DFT results

Hf3TiFe8 (R3m) ((10-10) biaxial strain, ε = -0.75%) was studied in GGA-PBEsol (remark: doubtful), where its lattice strain Δd/d_0 of the (10-10) planes equals 0.611 %.

Within r²SCAN, Hf5Ga2C3 (R-3m) ((10-10) biaxial strain, ε = -0.8%) is found to have a lattice strain Δd/d_0 of the (10-10) planes of 0.378 %.